LDA run on L10 GaMn(110) (space group P4/mmm), 3.8 Å film (remark: doubtful: it includes the strain energy of another functional's geometry) finished: surface energy σ = 1.83 J/m2